Calculated properties

Formula	Symmetry	System	Functional	Remark	Result	measured
Zr₃N₄ (zirconium nitride)	Fd3̄m	-	r²SCAN	-	theoretical band gap 0.97 eV	Zr3N4 (cubic Th3P4 type, I-43d): band gap 1.6 eV (direct; spectroscopy combined with theory, soft X-ray spectroscopy)
ordered Mg₀.₅Cd₀.₅GeAs₂	I4̄	-	GGA-PBEsol	-	theoretical energy of the lowest unoccupied state relative to the highest occupied state 0.047 eV	-
GeBiSbTe₄	R3m	atomically thin sheet, 1-layer slab	SCAN	doubtful	CBM depth below vacuum 4.38 eV	-
rock salt InAs	-	-	GGA-PBE	-	unit-cell parameter a 5.739 Å; density 6.667 g cm⁻³; mean nearest-neighbour distance 2.870 Å; shortest nearest-neighbor distance 2.870 Å	InAs (F-43m): density 5.66 g/cm³ (300 K)
face-centered cubic Pt	-	(111)-oriented surface, 4.6 Å thick layer	GGA-PBE	-	near-Fermi-level density of states (DOS, window half-width ≈ 0.2 eV) 2.278 states/eV per atom	-
Cu	Fm-3m	neutral Cu vacancy, 27-atom cell, from the pure elements	GGA-PBEsol	-	formation enthalpy 1.15 eV	Cu (Fm-3m): vacancy formation energy 1.17 eV (formation entropy assumed 1.5k, dilatometry and X-ray diffraction)
Al3PSb2	Imm2	Si substituting for Al (next to 2 P and 2 Sb), 16.7% Si	GGA-PBEsol	-	unit-cell parameter a 4.356 Å; unit cell dimension b 12.40 Å; length of lattice vector c 5.680 Å; avg. dopant–NN distance (4 neighbors) 2.494 Å; relative change in volume per atom -1.665 %	-
SnGe	Fmmm	(100) surface, 5.5 Å film	MS2	doubtful	near-Fermi-level density of states (DOS, window half-width ≈ 0.2 eV) 0.445 states/eV per atom	-
NaFeO₂ (sodium iron oxide)	C2/m	neutral sodium-site vacancy (V_{Na}), 32-site supercell, all Δμ = 0 relative to the elemental phases	SCAN	doubtful: it includes the strain energy of another functional's geometry	formation enthalpy 2.77 eV	-
LaLuZr₂O₇ (lanthanum lutetium zirconium oxide)	Imma	-	PW91	doubtful: it includes the strain energy of another functional's geometry	ΔH_mix relative to La₂Zr₂O₇ (Fd3̄m) and Lu₂Zr₂O₇ (Fd3̄m) 5.868 meV/atom	-
α-Sc	-	(0001)-oriented surface, 15.3 Å thick layer	GGA-PBEsol	-	mean nearest-neighbour distance 3.129 Å; extent of the slab's atomic coordinates along the surface normal 12.58 Å; shortest nearest-neighbor distance 3.108 Å	-
Pd	-	thin (101̄0)-oriented layer, approximately 14 Å thick	r²SCAN	-	near-Fermi-level density of states (DOS, window half-width ≈ 0.2 eV) 2.029 states/eV per atom	-
BiSbI₆	R3	atomically thin sheet, N = 3 layers	PBE+D3(BJ)	-	cleavage energy 0.23 J/m2	-
rock-salt CaSe	Fm-3m	-	PBE0@PBE	-	theoretical band gap 3.86 eV	band gap 3.85 eV (NaCl type, single crystal, 2 K, indirect, X conduction band to Gamma valence band)
Ti₃MoW₂Se₁₂ (titanium molybdenum tungsten selenide)	P6̄2m	-	PET-OMat-S (machine-learned potential)	doubtful: it includes the strain energy of another functional's geometry	formation enthalpy -0.76 eV/atom	-
NaMo₃S₃ (sodium molybdenum sulfide)	P6₃/m	(0001)-oriented surface, 11.1 Å thick layer	WC	doubtful: it includes the strain energy of another functional's geometry	E_surf 1.10 J/m2	-